First-principles data

Compound; Space group; Method; Remark; Na2S–K2S mixing energy (Fm-3m endmembers as reference) [meV atom⁻¹]
Na5K3S4; P-43m, no. 215; PET-OMAD-S (machine-learned potential); doubtful: the cell and its end members may not have kept one structure; 46.18